| formula | symmetry | case | theory | result | expt. |
|---|---|---|---|---|---|
| Be1 Hg2 S2 Se1 | No. 156 | - | MACE-MPA-0 (machine-learned potential) | bulk modulus 52 GPa | - |
| gamma′-Ni3Al | Pm-3m | - | GGA-PBEsol | density of states within about 0.2 eV of the Fermi level 0.904 states/eV per atom; mean Fermi velocity 2.379 10⁵ m/s; spin polarisation near the Fermi level -39.00 %; shear modulus (Hill average) 94.01 GPa; Young's modulus (Hill average) 244.2 GPa; elastic constant C11 268.2 GPa | shear modulus = 77 GPa (γ', polycrystalline average), Young's modulus = 201 GPa (γ', polycrystalline average), C11 = 230 GPa (L1_2, extrapolated to 0 K) |
| artroeite (H2PbAlO2F3) | - | (001) in-plane biaxial strain of +2.4%, no out-of-plane cell relaxation | HSE06@PBE | calculated smallest direct gap 6.051 eV | - |
| As2 F12 Li1 Na1 | No. 166 | pressure: 4.5 GPa | GGA-PBEsol | calculated smallest direct gap 4.852 eV | - |